First-principles data

Formula; System; Functional; Longest nickel-carbon bond length in the adsorbate [Å]; Length of the longest C-C bond within the adsorbed species [Å]
Ni(CH2CHCH2)Cp adsorbed on Al/Ni-terminated NiAl(110) precovered with 4.3 C2H5 per nm²; 0.94 nm² cell; rev-vdW-DF2; 2.16; 1.45